Formula; Case; Functional; Remark; Through-thickness electric field in the film (positive along P, negative against it) [MV/cm]
ferroelectric orthorhombic (Pca2_1) Hf0.5Zr0.5O2(001) sandwiched between short-circuited W(001) electrodes; 8-cation-layer monodomain ordered-alloy film, abrupt interfaces, body-centered cubic tungsten strained to match, cubic fluorite as the polarization reference; TASK on r²SCAN+rVV10 geometries; "not checked against measurements; the electrode is strained by up to 5.2%"; 1.9
short-circuited Pt(111)/wurtzite Al0.67Sc0.33N(0001)/Pt(111) capacitor; 8 cation planes thick, ordered alloy with zigzag chains of the rarer cation, fcc Pt strained to fit the film, single domain, with In in place of all the outermost cations at its top interface, polarized toward the top interface; LDA on r²SCAN+rVV10 geometries; "not checked against measurements; a band edge is near the Fermi level in r2SCAN+rVV10, so carriers may spill into the film"; 6.7
shorted capacitor of polar (Pca21) Hf0.5Zr0.5O2 (001) on Ti-ended TiN(111) and under Pd(111); 8 cation planes thick, ordered alloy, rock-salt TiN and fcc Pd strained to fit the film, abrupt single-domain model, polarization counted from cubic fluorite, polarized away from the top interface; RPBE on r²SCAN+rVV10 geometries; "not checked against measurements; the top electrode is strained by up to 5.4%; the film became distorted at an interface"; -8.9
a shorted capacitor of wurtzite Al0.75Y0.25N (0001) between Ta-ended TaC(111) electrodes; 8 cation planes thick, ordered alloy with zigzag chains of the rarer cation, rock-salt TaC strained to fit the film, abrupt single-domain model; PBEsol on r²SCAN+rVV10 geometries; "not checked against measurements; the electrode is strained by up to 6.2%"; 1.3